thermal ALD of ruthenium on the (10-11) surface of Ru from (ethylcyclopentadienyl)(2,4-dimethylpentadienyl)ruthenium, then O2, then H2, doses: 10 Pa for 2 s then 100 Pa for 10 s then 100 Pa for 10 s, with 5 s purges, dmpd: 2,4-dimethylpentadienyl | a mean-field microkinetic model on RPBE//rev-vdW-DF2 (worse than guessing on published processes) (remark: this model missed its lab check; the model has no sink for the precursor's carbon, so any that stays limits growth; saturation is unsure, as dense layers rebuild the surface; no growth of Ru; that may be false, as this functional puts deposition too far uphill) | net growth per cycle of ruthenium at a deposition temperature of 100 °C 0.00 atoms/nm² | net growth per cycle of ruthenium at a deposition temperature of 200 °C 0.00 atoms/nm²